clean InN(0001) with a 2×2 In-adatom reconstruction, reaction PH3(g) → PH2* + H* (dissociative adsorption; PH2 goes to the In rest atom and H to the In adatom) at an adatom and the nearest rest atom (bare In and bare In), 1.30 nm² surface cell
functional: transition-state theory on RPBE//r²SCAN+rVV10
remark: r2SCAN+rVV10 missed its lab check on barriers; its electronic state is in doubt; the surface has already gained unpaired spins
log₁₀ of the first-order rate constant for reaction from the adsorbed state, in s⁻¹, at 400 °C: 8.2

one Cl atom on free-standing graphene with a single C vacancy whose 3 rim atoms are replaced by N
functional: HSE06-D3(BJ) on r²SCAN+rVV10 geometries
remark: r2SCAN+rVV10 missed the one such barrier measured; bonds of the sheet break open; partly strain, at r2SCAN+rVV10's lattice constant
ΔE from the free atom to the saddle point for through-sheet diffusion: 4.45 eV
energy at the through-sheet transition state with respect to half a Cl$_2$ molecule: 5.77 eV
transition-state energy for passing through, relative to an adatom on the pristine sheet: 5.13 eV

the gas-phase dissociative ionization e⁻ + PMe2(tBu) → PMe(tBu)⁺ + CH3 + 2 e⁻
functional: PBE0-D3(BJ)//ωB97X-D3(BJ)
remark: not checked against measurements
thermochemical reaction threshold ΔE(0 K): 10.27 eV

wurtzite GaN [P63mc], B on Ga's site next to a vacancy of N, charge +1, C3v symmetry, atom: the defect's B, with 3 N as neighbours
functional: r2SCAN
Einstein frequency along the stiffest axis (all other atoms fixed): 804 1/cm
Einstein-oscillator wavenumber ν̃_E for one atom vibrating along its second-stiffest axis in an otherwise rigid lattice: 791 1/cm
lowest principal Einstein frequency of the atom with the rest of the lattice held fixed: 624 1/cm

Si(111) surface with every top-layer Si capped by one OH, after 0.9 OH per nm² are exchanged for F, reaction OH(surface) + 1/2 F2(g) → F(surface) + 1/2 O2(g) + 1/2 H2(g), 1.15 nm² surface cell
functional: RPBE//r²SCAN+rVV10
remark: r2SCAN+rVV10 missed its lab check on metals
mean energy of reaction for building up this coverage from zero: -0.71 eV

the gas-phase reaction Hf(NEt2)(OMe)3 → Hf(OMe)3 + NEt2
functional: a collision-limit estimate on PBE0-D3(BJ)
remark: not checked against measurements
log10 of the upper-bound first-order rate constant (s⁻¹) in the high-pressure limit at 200 °C: -19.1
log10 of the upper-bound first-order rate constant (s⁻¹) in the high-pressure limit at 300 °C: -12.2
log10 of the upper-bound first-order rate constant (s⁻¹) in the high-pressure limit at 400 °C: -7.4

bond scission in CH$_3$OH* to give CH$_3$* and OH* on Rh(211) with a pre-existing CO adlayer of density 9.4 nm⁻², surface cell area 1.07 nm²
functional: rev-vdW-DF2
remark: not checked against measurements; the layer rearranges into a higher form than its reference, and a lower one may exist
ΔE of reaction with adsorbates at infinite separation: 0.37 eV

amorphous Ga-Zn mixed oxide with a molar Ga-to-Zn ratio of 1:5, Zn atom (bonded to 3 O and 1 H; to 5 O without the defect; 1.68 Å from the defect) at an O vacancy holding two H (charge 0; as two H on metals; the missing O was bonded to 2 Ga and 1 Zn; nearest metals Ga at 1.8 Å, Zn at 2.0 Å, Ga at 2.8 Å, Zn at 3.2 Å and Zn at 3.3 Å)
functional: r2SCAN
remark: not checked against measurements; a learned potential made the glass; includes a lasting rearrangement of the glass; with the core hole its sign may differ
initial-state ΔBE(Zn 1s) vs. the Zn mean in the defect-free film: 0.36 eV
initial-state Zn 1s core-level binding energy shift relative to the same atom in the defect-free structure: 0.48 eV

4H-SiC(000-1), with one H on each top C atom, after adsorbing 1.0 HF per nm², 0.98 nm² cell
functional: r²SCAN+rVV10
remark: a rebuilt layer, which a real surface needn't reach; on the hexagonally stacked one of this polytype's two terraces; this method missed its lab check on level shifts
shift of the vacuum level from the unmodified surface, relative to the potential deep in the slab: 0.52 eV

ZrO$_2$ [P4$_2$/nmc], Nb on the Zr site
functional: r2SCAN
remark: this charge state isn't settled
Q$_{Bader}$(Nb), q = -3: 1.62 e

α-Al$_2$O$_3$(0001) chlorinated to 5.1 terminal Cl and 5.1 bridging OH per nm², surface Al atom (bonded to 5 O; 4.1 Å below the adsorbate-free surface's top heavy atom) beside the adsorbed product of the step O-H* + SiH(NMe2)3 → O-SiH(NMe2)2* + HNMe2, adsorbed at an areal density of 0.73/nm²
functional: r²SCAN ΔSCF on r²SCAN+rVV10 geometries
remark: its lab check passed, but had no case like this; its calibration, in a metal, may not carry over; the product may have lower forms
Al 2p3/2 core ionization energy (relative to the vacuum level of the surface with no adsorbate, calibrated using one experimental peak): 81.48 eV

H diffusion along the Σ5 (001) twist grain boundary in fcc Cu
functional: RPBE
remark: the same calculation in r2SCAN missed its lab check
activation energy for diffusion along [310] (including any defect formation energy): 0.22 eV
activation energy for diffusion along [$\bar{1}$30] (including any defect formation energy): 0.22 eV
change in diffusion activation energy from bulk to boundary (direction of lowest activation energy): -0.09 eV
lowest grain-boundary diffusion activation energy relative to bulk, including the segregation energy: -0.24 eV

inward diffusion of N at the Al/Ni-terminated NiAl(110) surface, the most weakly bound atom of an adsorbed layer of 10.0 N atoms/nm² (7 per cell), with the others left on the surface, from its most stable site on the surface to that up to 2.15 Å deep
functional: rev-vdW-DF2
remark: not checked against measurements; the layer reconstructs the surface, and other reconstructions may be lower; metastable, as a structure with a displaced host atom lies over 1 eV lower
effective barrier for the overall process, ZPE not included: 1.60 eV
ZPE correction to the activation energy: -0.02 eV
prefactor of the rate constant at 300 °C: 5.6e+12 s⁻¹

single chromium adatom at the B-type step edge, with its triangular microfacet, on gold (111)
functional: transition-state theory on PBEsol with r²SCAN+rVV10's prefactor
remark: the same calculation in r2SCAN+rVV10 missed its lab check on barriers; only a scale, as the barrier is under 3 kT
per-path rate constant for adatom hopping on the terrace at 25 °C: 1.5e+11 s⁻¹
per-path rate constant for adatom hopping on the terrace at 100 °C: 2.6e+11 s⁻¹
per-path rate constant for adatom hopping on the terrace at 250 °C: 4.7e+11 s⁻¹
per-path rate constant for adatom hopping on the terrace at 400 °C: 6.6e+11 s⁻¹

α-quartz SiO2 [P3221], Hf on Si's site next to interstitial Na, charge 0, spin 1/2, about C1 symmetry, nucleus: O with 2 Si at 1.62 to 1.63 Å, 3.39 Å from the atom with the most spin
functional: r²SCAN on HSE06 geometries
remark: this charge is never the stable one; in a test radical the isotropic part was over 25% off the all-electron value
isotropic ¹⁷O hyperfine constant A$_{iso}$: -19.8 MHz
anisotropic ¹⁷O hyperfine coupling constant b (A∥ = a + 2b): -1.85 MHz

amorphous In$_2$O$_3$, O atom (bonded to 4 In at 2.13 to 2.36 Å), quenched sample no. 5, free of defects
functional: HSE06 on r²SCAN geometries
remark: such values missed their lab check; a learned potential made the glass
electric quadrupole coupling constant C_Q of the O-17 nucleus: 2.14 MHz

amorphous In-Zn oxide (In:Zn = 1:3), O atom (bonded to 3 In and 1 Zn at 2.10 to 2.26 Å), defect-free, quenched sample 5
functional: r2SCAN
remark: such values missed their lab check; a learned potential made the glass
electric quadrupole coupling constant C_Q of the O-17 nucleus: -2.05 MHz
EFG asymmetry parameter η: 0.43

Mo$_2$N [I4$_1$/amd], Bi on the N site
functional: PBEsol on r²SCAN geometries
remark: not checked against measurements; the host's order may not be its lowest; the perfect host can distort, which makes this less sure
E$_{sol}$(Bi) vs. bulk Bi and N$_2$: 10.65 eV

clean (001) face of TiSi$_2$ in the C54 structure, surface Si atom (bonded to 2 Si and 4 Ti, and to P of the adsorbate; 0.1 Å below the adsorbate-free surface's top heavy atom; one of 2 alike) beside reacted PCl3 (split into P (on Si and Ti) and 3 × Cl (on Ti)), adsorbed at an areal density of 0.64/nm²
functional: r²SCAN+rVV10
remark: the thin slab distorts; the surface is metastable, as it has a lower form; other products may be lower
lower end of the Si–Si bond-length range: 2.46 Å
longest Si-Si bond distance: 2.49 Å
length of the shortest silicon–titanium bond: 2.55 Å
largest bond length d(Si–Ti): 2.93 Å
substrate–adsorbate bond distance d(Si–P): 2.22 Å

amorphous indium gallium zinc oxide with an atomic ratio of In:Ga:Zn = 2:3:1, O atom (bonded to 2 In and 1 Ga at 1.83 to 2.15 Å), quenched sample no. 5, free of defects
functional: HSE06 on r²SCAN geometries
remark: such values missed their lab check; a learned potential made the glass
electric quadrupole coupling constant C_Q of the O-17 nucleus: 6.39 MHz

amorphous In-Ga mixed oxide with a molar In-to-Ga ratio of 2:1, O atom (bonded to 4 In; 3.84 Å from the defect) at interstitial H (charge -1; as H on metal; nearest metals In at 1.9 Å, In at 1.9 Å, Ga at 2.6 Å, In at 3.2 Å and Ga at 3.3 Å)
functional: HSE06 on r²SCAN geometries
remark: such values missed their lab check; a learned potential made the glass; usually not the lowest form at this charge; includes a lasting rearrangement of the glass
electric quadrupole coupling constant C_Q of the O-17 nucleus: 2.00 MHz

BN [F-43m], Ni on B's site, charge -1, spin 1, about Cs symmetry, nucleus: B with 4 N at 1.49 to 1.59 Å, 2.56 Å from the atom with the most spin
functional: r²SCAN on HSE06 geometries
nuclear quadrupole coupling constant of ¹¹B: -0.64 MHz
integrated spin magnetization in the atom's Voronoi volume: 0.006 electrons

clean Mo(110), band of the umbrella of CH3 bonded to Al (one mode per cell) at the reacting site after the step AlMe2(OiPr) → AlMe(OiPr)* + Me*, cell area 1.1 nm²
functional: rev-vdW-DF2
remark: not checked against measurements; the product may have lower forms
absolute IR intensity A per cell (E-field perpendicular to the surface): 5.8 km/mol

vacuum-separated ZrO$_2$ (001) slab containing 6 cation layers and constructed from the monoclinic structure (space group P21/c), 2 × 1 lateral supercell, no passivation, Y_Zr ×2 and V_O ×1 per 54 Å² cell, dopants in the outermost cation plane
functional: PBEsol on r²SCAN+rVV10 geometries
remark: the same calculation in r2SCAN+rVV10 missed its lab check; the doped film is only metastable with the dopants in the middle
energy of segregation from the film centre (negative if exothermic): -0.496 eV per Y

reaction Ir(C2H4)2(acac)* + H* → Ir(C2H4)2* + Hacac* on Ir(100), Hacac: acetylacetone (enol), acac: acetylacetonate
functional: harmonic transition-state theory on optB88-vdW//rev-vdW-DF2
remark: the same calculation in rev-vdW-DF2 missed its lab check on barriers; the saddle is only one stage's, and another may be higher; DFT didn't follow the whole path; an earlier saddle may be higher
base-10 logarithm of the per-site forward rate constant in s⁻¹ at 200 °C and unit coverages: 2.9
base-10 logarithm of the per-site forward rate constant in s⁻¹ at 300 °C and unit coverages: 4.7
base-10 logarithm of the per-site forward rate constant in s⁻¹ at 400 °C and unit coverages: 5.9

AlN with dual cation substitution by Zn (8.33%) and Hf (8.33%) in the layered-hexagonal (h-BN-type) phase, layers held planar, pinned to the wurtzite polymorph's (0001) surface mesh, biaxial in-plane strain of +1%, cation disorder from a single Al$_{40}$Zn$_4$Hf$_4$N$_{48}$ SQS
functional: r²SCAN+rVV10
effective coordination number of N: 3.6
average length of bonds to N: 1.873 Å

beta-Si$_3$N$_4$, Bi on the Si site, charge state -1, Bi relaxed off-center, resembling an interstitial–vacancy pair
functional: HSE06
remark: its small supercell probably lowers the symmetry
on-site force constant of Bi along the softest direction: 15.8 eV/Å²
intermediate principal on-site spring constant k$_{mid}$ of bismuth: 16.7 eV/Å²
on-site force constant of Bi along the stiffest direction: 30.7 eV/Å²

bilayer of GaSe-type Ga2SSe (Se-Ga-Ga-S from the bottom) on HfS2 with its upper layer shifted 1/6 of the cell's long diagonal from AbC CbbC stacking, stacking written bottom first, anion sites capitalized, strained to a common cell, AbC AccA stacking sits at 1/3
functional: r²SCAN+rVV10
remark: not checked against measurements
energy relative to AbC AccA stacking: 41.54 meV per unit cell
van der Waals gap (distance between facing atomic planes): 3.494 Å
electrostatic potential step Δφ across the slab (vacuum above minus below): -129.8 mV

Pt interstitial in a-HfO$_2$, total charge +2, E$_F$ halfway between the band edges, sample mean over cells with the metal at each cell's lowest-energy site
functional: r2SCAN
remark: not checked against measurements; a learned potential made the glass; the glass settled further in some cells
heat of solution relative to bulk Pt: 2.79 eV
solution energy relative to a free Pt atom: -2.88 eV

near-surface diffusion of atomic C into the Ti(0001) slab, 1.9 C/nm², most stable surface site → most stable subsurface site within the top 2.15 Å
functional: rev-vdW-DF2
remark: this method missed its lab check; magnetic, but relaxed without spin
effective barrier for the overall process, ZPE not included: 0.14 eV
ZPE correction to the activation energy: -0.02 eV
prefactor of the rate constant at 300 °C: 6.9e+12 s⁻¹

parallel-stacked bilayer MgI$_2$ (AbC AbC), stacking order: bottom → top, anions: uppercase
functional: LDA
remark: not checked against measurements
VBM relative to the vacuum level above: -6.440 eV
conduction band minimum relative to the top vacuum level: -2.983 eV

TiAl$_3$ [I4/mmm], Y diffusing by the vacancy mechanism, occupying the Al lattice site, associated with a missing Al atom
functional: RPBE on r²SCAN geometries
remark: not checked against measurements; activation energies built on it missed their lab check
E$_m$ in the (001) plane: 1.47 eV
upper limit on the migration energy for diffusion in all three dimensions: 2.07 eV
highest saddle-point energy for solute jumps, relative to the most stable solute–vacancy pair: 1.47 eV